First-principles data

crystal, symmetry, case, functional, remark, result
sinoite (Si2N2O), -, "substitutional aluminum impurity at the silicon site, 1/12 substitution", DFT-PBEsol, doubtful, net spin moment of the cell 0.174 μB; largest spin moment on one atom 0.025 μB
BiSbSeTe2, -, "neutral Sb vacancy in a sheet, 35-atom cell", DFT-PBE, -, largest spin moment on one atom 0.046 μB
ordered Hf0.25Zr0.25Ti0.5N, "I-4m2, No. 119", "substitutional vanadium impurity at the titanium site (site 2 of 2), 1/8 substitution", DFT-PBE, -, substitution energy 1.55 eV
Pb3S2Se, "I4/mmm, No. 139", "(110) slab, 9.0 Å thin film", DFT-PBEsol, -, electron affinity 3.64 eV
InAl5P3As3, "Pm, No. 6", -, PET-OMAD-S (machine-learned potential), -, bulk modulus 72 GPa
rutile HfO2, -, "(001) slab, 9.6 Å thin film", DFT-PBE, doubtful: it includes the strain energy of another functional's geometry, surface energy 1.70 J/m²
NiBe3, "I4/mmm, No. 139", "(100) slab, 4.7 Å thin film", DFT-PBE, -, calculated band gap 0.00 eV
PtSSe, P3m1, "Bi substituting for Se (site 2 of 5), 6.67% Bi", DFT-PBEsol, -, density of states within about 0.4 eV of the Fermi level 0.244 states/eV per atom
NaK2Cl3, "P-3m1, No. 164", "neutral vacant sodium site, biaxial ε∥ = -1.2% in (0001) ({111} in cubic indices), 24 atoms/cell, μi from the pure elements", DFT-PBE, -, formation energy 4.89 eV
InZnScO4, "Imma, No. 74", "substitutional gallium impurity at the scandium site, 1/4 substitution", PBE0, -, calculated widest gap near the Fermi level 4.387 eV; calculated gap between filled and empty levels 4.387 eV
orthorhombic PtSi, -, "(010) slab, 7.3 Å thin film", WC, -, density of states within about 0.2 eV of the Fermi level 0.398 states/eV per atom
ordered CdS0.4Se0.4Te0.2, "Imm2, No. 44", "(100) slab, 8.6 Å thin film", DFT-r2SCAN, -, ionization potential 5.99 eV
Hg3CaSr2, "P-3m1, No. 164", -, DFT-PBEsol, -, calculated band gap 0.00 eV
ordered TiGe0.75Si1.25, "C2, No. 5", "neutral antisite titanium on the germanium sublattice (site 3 of 3), relative to the pure elements, supercell of 36 atoms", SevenNet-0 (machine-learned potential), -, formation energy -0.54 eV
AlScO3, "R3, No. 146", "substitutional zirconium impurity at the scandium site (site 2 of 2), 1/8 substitution", DFT-PBEsol, -, net spin moment of the cell 0.999 μB; largest spin moment on one atom 0.137 μB
Ga6P5As, "Pmm2, No. 25", "neutral antisite arsenic on the phosphorus sublattice (site 2 of 3), relative to the pure elements, supercell of 24 atoms", MS2, doubtful: it includes the strain energy of another functional's geometry, formation energy 0.16 eV